First-principles data

## grain-boundary diffusion of N along the (112̄2)[11̄00] symmetric tilt boundary of hcp Ru
r2SCAN results
remark: this method missed its lab check
energy of N in the substitutional position above its ground-state configuration there: 1.42 eV
ΔE(N_i) relative to the most stable N state there: 0.00 eV